compound; theory; remark; result
molybdenum phosphide (0001)/barium oxide (100); r²SCAN+rVV10 with HSE06 band edges; this method failed a lab check: a barrier's change between two metals on one substrate; "electron injection barrier 0.147 eV; hole injection barrier 3.08 eV"
yttrium antimonide (100)/potassium hexachloropalladate(IV) (100); r²SCAN+rVV10 with HSE06 band edges; this method failed a lab check: a barrier's change between two metals on one substrate; "electron injection barrier 0.467 eV; hole injection barrier 1.67 eV"
titanium aluminide (101) in contact with lanthanum aluminate (11−20) (rhombohedral perovskite structure); r²SCAN+rVV10 with HSE06 band edges; -; electron injection barrier 1.02 eV
R-3m Sb(0001) on R-3m RbLaS2(0001); r²SCAN+rVV10 with HSE06 band edges; this method failed a lab check: a barrier's change between two metals on one substrate; "electron injection barrier 3.06 eV; hole injection barrier 0.368 eV"
TaIr3 (100)/Gd3NbO7 (010); r²SCAN+rVV10 with HSE06 band edges; "this method failed a lab check: a barrier's change between two metals on one substrate; 4f levels left out"; "electron injection barrier 2.13 eV; hole injection barrier 2.13 eV"
ruthenium (10-10)–ML molybdenum diselenide interface; r²SCAN+rVV10 with HSE06 band edges; this method failed a lab check: a barrier's change between two contacts, against spectra; "electron injection barrier 0.831 eV; hole injection barrier 0.974 eV"
cadmium selenide (10-10) contacted by yttrium monosilicide; r²SCAN with HSE06 band edges; "this method failed a lab check: a barrier's change between two contacts on one III–V crystal; this method failed a lab check: a barrier's change between two nitrides or other such compounds on Si or Ge"; "electron injection barrier -0.455 eV; hole injection barrier 1.87 eV"
platinum (111)/MgPSe3 (0001); r²SCAN+rVV10 with HSE06 band edges; this method failed a lab check: a barrier's change between two metals on one substrate; "electron injection barrier 1.68 eV; hole injection barrier 1.32 eV"
P-3m1 PtSe2(0001) on Fm-3m K2S(111); r²SCAN+rVV10 with HSE06 band edges; this method failed a lab check: a barrier's change between two metals on one substrate; "electron injection barrier 2.81 eV; hole injection barrier 0.549 eV"
boron phosphide (110) contacted by palladium silicide; r²SCAN with HSE06 band edges; "this method failed a lab check: a barrier's change between two contacts on one III–V crystal; this method failed a lab check: a barrier's change between two nitrides or other such compounds on Si or Ge"; "electron injection barrier 1.27 eV; hole injection barrier 0.675 eV"
titanium ditelluride–ML tin monoxide interface; r²SCAN+rVV10 with HSE06 band edges; this method failed a lab check: a barrier's change between two contacts, against spectra; "electron injection barrier 2.61 eV; hole injection barrier 1.38 eV"
CuAu (101) in contact with tungsten trioxide (001) (monoclinic tungsten trioxide structure); r²SCAN+rVV10 with HSE06 band edges; -; electron injection barrier 0.348 eV
monolayer GaSe on Ag(110); r²SCAN+rVV10 with HSE06 band edges; this method failed a lab check: a barrier's change between two contacts, against spectra; "electron injection barrier 0.529 eV; hole injection barrier 2.46 eV"
P63/mcm Zr5Si3(0001) on I4/mcm TlInSe2(100); r²SCAN+rVV10 with HSE06 band edges; this method failed a lab check: a barrier's change between two metals on one substrate; "electron injection barrier 0.0151 eV; hole injection barrier 0.933 eV"
Fm-3m Cu(111) on Pbcm CaNb2O4(011); r²SCAN+rVV10 with HSE06 band edges; this method failed a lab check: a barrier's change between two metals on one substrate; "electron injection barrier 1.75 eV; hole injection barrier 0.343 eV"
gallium arsenide (110) contacted by tantalum nitride; r²SCAN with HSE06 band edges; "this method failed a lab check: a barrier's change between two contacts on one III–V crystal; this method failed a lab check: a barrier's change between two nitrides or other such compounds on Si or Ge"; "electron injection barrier 0.757 eV; hole injection barrier 0.468 eV"